## tetragonal LiCoO2 (space group P4/mmm), F_O (next to 2 Co and 4 Li), 12.5% F doping
PBE results
electronic DOS in a window of about ±0.4 eV centered on the Fermi energy: 0.693 states/eV per atom
spin polarization near EF: -55.42 %
net spin magnetization integrated over the cell: 10.11 μB
largest atomic spin magnetic moment: 1.989 μB

## rhombohedral Ga3Ge2 (space group R-3m), neutral Ge_Ga (next to 9 Ga and 3 Ge), 35-atom simulation cell
r²SCAN results
electronic DOS in a window of about ±0.4 eV centered on the Fermi energy: 0.420 states/eV per atom

## monoclinic IrPtSi2 (space group P21/m), neutral v_Ir, 32-atom simulation cell
PBEsol results
electronic DOS in a window of about ±0.4 eV centered on the Fermi energy: 0.180 states/eV per atom

## hexagonal TaNbN2 (space group P-6), O_N, 1-in-18 replacement
r²SCAN results
electronic DOS in a window of about ±0.4 eV centered on the Fermi energy: 0.145 states/eV per atom

## NbWSe4 (space group P-6m2)
LDA results
electronic DOS in a window of about ±0.4 eV centered on the Fermi energy: 0.388 states/eV per atom

## delta-TiH2 (space group Fm-3m), neutral N interstitial, 48-atom cell
r²SCAN results
electronic DOS in a window of about ±0.4 eV centered on the Fermi energy: 0.421 states/eV per atom

## orthorhombic HfNbTiGeO8 (space group P222)
r²SCAN results
remark: doubtful
electronic DOS in a window of about ±0.4 eV centered on the Fermi energy: 0.217 states/eV per atom
spin polarization near EF: 99.54 %

## W2C (space group P-31m)
LAK results
electronic DOS in a window of about ±0.4 eV centered on the Fermi energy: 0.533 states/eV per atom

## Nb3C2N (space group P6322)
PBEsol results
electronic DOS in a window of about ±0.4 eV centered on the Fermi energy: 0.439 states/eV per atom
formation energy referenced to the P63/mmc phases of NbN and NbC: -8.927 meV/atom

## rhombohedral InGaTe2 (space group R-3m), neutral In_i, 28-atom simulation cell
MS2 results
electronic DOS in a window of about ±0.4 eV centered on the Fermi energy: 0.424 states/eV per atom

## tetragonal BaSrNb2O6 (space group P4/mmm), neutral v_Nb, 30-atom simulation cell
PBEsol results
electronic DOS in a window of about ±0.4 eV centered on the Fermi energy: 0.146 states/eV per atom

## cubic MnFe (space group Pm-3m), neutral Fe_Mn, 32-atom simulation cell
LDA results
electronic DOS in a window of about ±0.4 eV centered on the Fermi energy: 1.404 states/eV per atom
spin polarization near EF: 43.92 %
net spin magnetization integrated over the cell: 46.99 μB
largest atomic spin magnetic moment: 1.988 μB

## trigonal Nb2CN (space group P-3m1), neutral v_C, biaxial ε∥ = +2% on (0001), 36 atoms/cell
LDA results
electronic DOS in a window of about ±0.4 eV centered on the Fermi energy: 0.443 states/eV per atom

## trigonal Zr2WMoS8 (space group P3m1), neutral v_S (site 6 of 8), 36-atom simulation cell
RPBE results
electronic DOS in a window of about ±0.4 eV centered on the Fermi energy: 0.283 states/eV per atom

## cubic Ga4As3N (space group P-43m), neutral As_Ga, 32-atom simulation cell
PBEsol results
remark: doubtful
electronic DOS in a window of about ±0.4 eV centered on the Fermi energy: 0.074 states/eV per atom

## B1 HfC
PW91 results
remark: doubtful
electronic DOS in a window of about ±0.4 eV centered on the Fermi energy: 0.139 states/eV per atom

## fcc Pd
PW91 results
remark: doubtful
electronic DOS in a window of about ±0.4 eV centered on the Fermi energy: 1.668 states/eV per atom

## rhombohedral PtNiCuAl3 (space group R3m), Pb_Pt, 25% Pb doping
vdW-DF2 results
electronic DOS in a window of about ±0.4 eV centered on the Fermi energy: 0.465 states/eV per atom

## hexagonal ZrN (space group P63/mmc), Hf_Zr, 25% Hf doping
PBE results
electronic DOS in a window of about ±0.4 eV centered on the Fermi energy: 0.290 states/eV per atom

## Hf5ZrN6 (space group P-6m2)
LDA results
electronic DOS in a window of about ±0.4 eV centered on the Fermi energy: 0.241 states/eV per atom

## tetragonal BaSrCa2Nb4O12 (space group I4mm)
r²SCAN results
electronic DOS in a window of about ±0.4 eV centered on the Fermi energy: 0.254 states/eV per atom

## tetragonal RuAl2 (space group P4/mmm)
PBEsol results
electronic DOS in a window of about ±0.4 eV centered on the Fermi energy: 0.372 states/eV per atom

## orthorhombic ThOs2B2 (space group Fddd), Ir_Os, 25% Ir doping
PBEsol results
electronic DOS in a window of about ±0.4 eV centered on the Fermi energy: 0.430 states/eV per atom

## tetragonal FeN (space group I-4m2), Se_N, +2.4% equibiaxial strain parallel to (001), Se doping level 25%
PBEsol results
electronic DOS in a window of about ±0.4 eV centered on the Fermi energy: 0.862 states/eV per atom